Ge, substitutional carbon impurity, neutral, defect concentration 1 × 10²⁰ cm⁻³ by r²SCAN + T-matrix and Boltzmann transport (remark: this method missed its lab check) → mean inverse phonon lifetime at 0.5 THz from defect-induced force-constant changes alone 0.0026 ns⁻¹, mean inverse phonon lifetime at 1 THz from defect-induced force-constant changes alone 0.063 ns⁻¹, mean inverse phonon lifetime at 1.5 THz from defect-induced force-constant changes alone 0.69 ns⁻¹, mean inverse phonon lifetime at 2 THz from defect-induced force-constant changes alone 8.4 ns⁻¹, mean inverse phonon lifetime at 3 THz from defect-induced force-constant changes alone 57 ns⁻¹, mean inverse phonon lifetime at 4 THz from defect-induced force-constant changes alone 40 ns⁻¹
PdCu4 (P42/m), at the r2SCAN equilibrium geometry by GGA-PBEsol → Fermi velocity averaged over the Fermi surface 7.61 ×10⁵ m/s
a 2-atom Ni cluster on graphene, lowest form found, unreacted with the surface by GGA-PBEsol (remark: the same calculation in r2SCAN+rVV10 missed its lab check) → binding energy per atom relative to isolated adatoms (positive = bound) 0.21 eV, detachment energy of one atom to an isolated adatom 0.41 eV, energy per metal atom referenced to the bulk phase of the metal 3.16 eV, Eb = (E_slab + n E_atom − E_cluster/slab)/n 2.30 eV
wurtzite AlN doped with 33.3% La on the cation sites, (0001) film, in-plane biaxial strain -1%, a single quasi-random Al32La16N48 configuration by r²SCAN (remark: not checked against measurements) → unit-cell edge length a 3.352 angstrom, c lattice parameter 5.457 angstrom
Ge substituting for In, with H added, near the a-HfO2/a-In2O3 interface, 3.1 angstroms inside the In2O3 (amorphous) from interface 1 by HISS (remark: one site in one model; the same calculation in HSE06 missed its lab check) → trap energy ET − EV for the +4/+2 transition, with respect to the a-In2O3 valence band 1.94 eV
electron-impact ion-pair formation from gas-phase V(SH)2 yielding V(SH)⁺ and SH⁻ by r²SCAN-D4//ωB97X-D3(BJ) (remark: not checked against measurements) → thermochemical threshold Eth(0 K) 8.24 eV
bare Cu(111), RuO4 adsorbed on a full inhibitor layer of iodoethane (bound by EtI → C2H5* + I*; 2.7 per nm²), 1.48 nm² cell by transition-state theory on optB88-vdW//r²SCAN+rVV10 (remark: not checked against measurements; with estimated vibrations) → Arrhenius activation energy of molecular desorption at 250 °C 2.39 eV, decadic logarithm of the molecular desorption rate constant in s⁻¹ at 150 °C -11.5, decadic logarithm of the molecular desorption rate constant in s⁻¹ at 250 °C -6.0, decadic logarithm of the molecular desorption rate constant in s⁻¹ at 350 °C -2.3
L10 PtZn by RPBE + Boltzmann transport (remark: the same calculation in r2SCAN missed its lab check) → electron-phonon resistivity at 373 K along [100] 5.35 micro-ohm cm, electron-phonon resistivity at 373 K along [001] 3.42 micro-ohm cm, ρph,avg at 373 K (average over directions) 4.50 micro-ohm cm
H interstitial in 5:1:3 (In:Ga:Zn) amorphous In-Ga-Zn oxide, site-averaged value by HSE06 + transition-state theory with r²SCAN prefactors (remark: a learned potential made the glass; not checked against measurements) → log10 k_hop(100 °C) in s⁻¹, minimum-Ea H⁺ transfer to a neighbouring O, defect charge +1 3.9, log10 k_hop(250 °C) in s⁻¹, minimum-Ea H⁺ transfer to a neighbouring O, defect charge +1 6.7, log10 k_hop(400 °C) in s⁻¹, minimum-Ea H⁺ transfer to a neighbouring O, defect charge +1 8.0
ZnO, antimony replacing zinc, q = +3 by GGA-PBEsol → radial distance R of the 3 nearest O atoms from Sb 1.93 angstrom, harmonic antimony–oxygen stretch constant for the 3 closest oxygen atoms 19.6 eV/Å², distance between Sb and its 4th closest O neighbour 1.94 angstrom, k_stretch(Sb–O) for the 4th nearest O 18.6 eV/Å²
H-covered Si(111) at 11.7 H atoms/nm², starting from the clean (2×2) reconstruction with adatoms and rest atoms, removal of one surface atom as SiH4(g), 1.53 nm² surface cell by rev-vdW-DF2//r²SCAN+rVV10 (remark: not checked against measurements; a rebuilt layer, which a real surface needn't reach; an upper bound) → energy required for removal at the least strongly held site found, any ligands being taken from the surface 2.54 eV
CuAl2 (I4/mcm), freestanding 0.99-nm-thick (110)-oriented thin film, 9 atomic planes thick, aluminum outermost on each side, initially 1.35 Å from the aluminum plane beneath, conduction along [001] at 300 K by PBEsol on rescaled r²SCAN geometries (remark: not checked against measurements) → ballistic-limit G/W (chemical potential shift Δμ = -0.2 eV) 13.0 G₀/nm, ballistic-limit G/W (chemical potential shift Δμ = -0.1 eV) 11.9 G₀/nm, ballistic-limit G/W (chemical potential shift Δμ = +0.1 eV) 11.7 G₀/nm, ballistic-limit G/W (chemical potential shift Δμ = +0.2 eV) 10.5 G₀/nm